NiTi2As [#2], P dopant on an As site (P_As), 1 out of 8 | GGA-PBEsol (remark: doubtful: it relaxed to a cell whose proportions differ from the given one's by over 8%) | density of states within about 0.4 eV of the Fermi level: 0.854 states/eV per atom
Pd7ZrAs2 [#139], (100) surface, film thickness 6.1 Å | vdW-DF2 | density of states within about 0.2 eV of the Fermi level: 0.615 states/eV per atom
Rb2MnCl4 [I4/mmm], O substituting for Cl (next to 1 Mn), 1 in 16 | HSE | lattice constant a: 5.067 Å | lattice constant c: 16.10 Å | mean distance from the doped site to its nearest neighbour: 1.678 Å | change in volume per atom: -1.735 %
Al3Zn2NiY3 [#189], (10-10) surface, film thickness 12.0 Å | optB86b-vdW (remark: doubtful: the k-mesh, or the interpolation on it, may be too coarse) | density of states within about 0.2 eV of the Fermi level: 0.762 states/eV per atom
PtRh5Cr6 [#71], (001) surface, film thickness 11.2 Å | LDA (remark: doubtful) | work function: 4.75 eV
Ti2HfMgO7 [#5], neutral Li interstitial (Li_i), 33-atom supercell, referenced to the pure elements | SevenNet-0 (machine-learned potential) | defect formation energy: -0.90 eV
D024 Pt3Ti [#194], Ge dopant on a Ti site (Ge_Ti) (site 2 of 2), 1 out of 12 | PET-OMat-S (machine-learned potential) | substitution energy: 2.26 eV
Ti3Pt5 [P4/mmm], neutral Pt vacancy (next to 2 Pt and 8 Ti), 32-atom cell, Pt-rich | MACE-MPA-0 (machine-learned potential) | defect formation energy: 2.51 eV
ordered Mg0.5Cd0.5S0.75Se0.25 [#8], (010) surface, film thickness 4.1 Å | PBEsol+D3(BJ) | theoretical band gap: 2.78 eV
ordered Rb0.5K1.5NaAs [#156], neutral H interstitial (H_i), 32-atom supercell, referenced to the pure elements | r2SCAN+D4 | defect formation energy: 0.33 eV
NiPtFe2 [#119] | GGA-PBEsol | density of states within about 0.2 eV of the Fermi level: 0.938 states/eV per atom | mean Fermi velocity: 2.942 10⁵ m/s | spin polarisation near the Fermi level: -58.14 % | shear modulus (Hill average): 89.55 GPa | Young's modulus (Hill average): 236.0 GPa | elastic constant C11: 288.8 GPa
WSi, (101)-oriented slab, ~11 Å thick | r²SCAN | density of states within about 0.2 eV of the Fermi level: 0.301 states/eV per atom